First-principles data

formula; case; method; remark; reverse barrier [eV]
clean Ge(001)-2×1, strained by −3.0% in its plane; reaction BH3(g) → BH2* + H* (dissociative adsorption) at the two atoms of one dimer (bare Ge and bare Ge), 2.41 nm² cell; RPBE//r2SCAN+rVV10; "r2SCAN+rVV10 missed its lab check on barriers; other bonds change too"; 0.15